At the r2SCAN level, HoAsSe in Pnma shows a mean Ho Bader volume of 15.4 Å³, a mean As Bader volume of 23.0 Å³ and a mean Se Bader volume of 27.5 Å³.

At the r2SCAN level, Hf2YZn9 in R-3m shows a mean Y Bader volume of 16.2 Å³, a mean Hf Bader volume of 16.9 Å³ and a mean Zn Bader volume of 16.1 Å³.

According to r²SCAN+rVV10, K2Sb2Te3Se in P1 has a mean K Bader volume of 22.5 Å³, a mean Sb Bader volume of 31.4 Å³, a mean Te Bader volume of 49.6 Å³ and a mean Se Bader volume of 41.7 Å³.

At the r2SCAN level, ordered Ba0.5Sr0.5Pd in Amm2 shows a mean Ba Bader volume of 28.7 Å³, a mean Sr Bader volume of 21.6 Å³ and a mean Pd Bader volume of 32.6 Å³.